Simulation summary

Ru2Al3 in I4/mmm, No. 139, Ru-rich by 0.2 at.% by RPBE + transition-state theory with r²SCAN vibrations (remark: the same calculation in r2SCAN missed its lab check on diffusion in compounds; uses lower magnetic states in which it wasn't relaxed; a lower path may exist) → Ea(Al, ⊥ c, 300 °C) for net transport, non-tracer 1.71 eV, base-10 logarithm of the in-plane (basal) diffusion coefficient of Al for net transport rather than tracer motion, in cm²/s, at 100 °C -27.0, base-10 logarithm of the in-plane (basal) diffusion coefficient of Al for net transport rather than tracer motion, in cm²/s, at 300 °C -18.9, base-10 logarithm of the in-plane (basal) diffusion coefficient of Al for net transport rather than tracer motion, in cm²/s, at 400 °C -16.7
Al4Ca in I4/mmm, No. 139, exactly stoichiometric by RPBE + transition-state theory with r²SCAN vibrations (remark: the same calculation in r2SCAN missed its lab check on diffusion in compounds; a lower path may exist) → Ea(Al, ⊥ c, 300 °C) for net transport, non-tracer 0.69 eV, base-10 logarithm of the in-plane (basal) diffusion coefficient of Al for net transport rather than tracer motion, in cm²/s, at 100 °C -12.6, base-10 logarithm of the in-plane (basal) diffusion coefficient of Al for net transport rather than tracer motion, in cm²/s, at 300 °C -9.4, base-10 logarithm of the in-plane (basal) diffusion coefficient of Al for net transport rather than tracer motion, in cm²/s, at 400 °C -8.4
Al3Y in P63/mmc, No. 194, exactly stoichiometric by PBEsol + transition-state theory with r²SCAN vibrations (remark: the same calculation in r2SCAN missed its lab check on diffusion in compounds; a lower path may exist) → Ea(Al, ⊥ c, 300 °C) for net transport, non-tracer 3.30 eV, base-10 logarithm of the in-plane (basal) diffusion coefficient of Al for net transport rather than tracer motion, in cm²/s, at 100 °C -43.5, base-10 logarithm of the in-plane (basal) diffusion coefficient of Al for net transport rather than tracer motion, in cm²/s, at 300 °C -28.0, base-10 logarithm of the in-plane (basal) diffusion coefficient of Al for net transport rather than tracer motion, in cm²/s, at 400 °C -23.7
HfAl in Cmcm, No. 63, exactly stoichiometric by r²SCAN + transition-state theory with r²SCAN vibrations (remark: this method missed its lab check on diffusion in compounds; a lower path may exist) → Arrhenius activation energy of the b-axis net-transport diffusion coefficient (not the tracer one) of Al at 300 °C 4.89 eV, log₁₀ of the b-axis Al diffusivity for net mass transport (not the tracer diffusivity) in cm²/s at 100 °C -65.6, log₁₀ of the b-axis Al diffusivity for net mass transport (not the tracer diffusivity) in cm²/s at 300 °C -42.5, log₁₀ of the b-axis Al diffusivity for net mass transport (not the tracer diffusivity) in cm²/s at 400 °C -36.1, Arrhenius prefactor for net Al transport diffusivity (not tracer diffusivity) along b 3 cm²/s, activation volume ΔV* of the net-transport diffusion coefficient of Al along b (not the tracer coefficient) 0.42 atomic volumes
ZrAl in Cmcm, No. 63, exactly stoichiometric by RPBE + transition-state theory with r²SCAN vibrations (remark: the same calculation in r2SCAN missed its lab check on diffusion in compounds; a lower path may exist) → Ea of Al net-transport diffusivity (not tracer) at 300 °C, ∥ c 2.94 eV, base-10 logarithm of the net-transport diffusion coefficient of aluminum along [001], as distinct from its tracer value, in cm²/s at 100 °C -40.8, base-10 logarithm of the net-transport diffusion coefficient of aluminum along [001], as distinct from its tracer value, in cm²/s at 300 °C -26.9, base-10 logarithm of the net-transport diffusion coefficient of aluminum along [001], as distinct from its tracer value, in cm²/s at 400 °C -23.1
Cu3Al in Pmmn, No. 59, 0.2 at.% off stoichiometry on the Cu-rich side, lattice constants a < b by r²SCAN + transition-state theory with r²SCAN vibrations (remark: this method missed its lab check on diffusion in compounds; leaves out a mechanism that could be faster; a lower path may exist) → Arrhenius activation energy of the b-axis net-transport diffusion coefficient (not the tracer one) of Al at 300 °C 2.45 eV, log₁₀ of the b-axis Al diffusivity for net mass transport (not the tracer diffusivity) in cm²/s at 100 °C -31.6, log₁₀ of the b-axis Al diffusivity for net mass transport (not the tracer diffusivity) in cm²/s at 300 °C -21.3, log₁₀ of the b-axis Al diffusivity for net mass transport (not the tracer diffusivity) in cm²/s at 400 °C -18.1, Arrhenius prefactor for net Al transport diffusivity (not tracer diffusivity) along b 2 cm²/s, activation volume ΔV* of the net-transport diffusion coefficient of Al along b (not the tracer coefficient) 0.94 atomic volumes
PdAl in P213, stoichiometric crystal by RPBE + transition-state theory with r²SCAN vibrations (remark: the same calculation in r2SCAN missed its lab check on diffusion in compounds) → activation energy for net-transport (not tracer) diffusion of Al at 300 °C 2.50 eV, log10 D_Al (cm²/s) at 100 °C, net transport, not tracer -34.6, log10 D_Al (cm²/s) at 300 °C, net transport, not tracer -22.8, log10 D_Al (cm²/s) at 400 °C, net transport, not tracer -19.6